Q: What does PET-OMat-S (machine-learned potential) give for the (110) surface of Ag2Cd (Immm) (9.8 Å film)?
A: The surface formation energy is 0.63 J m⁻².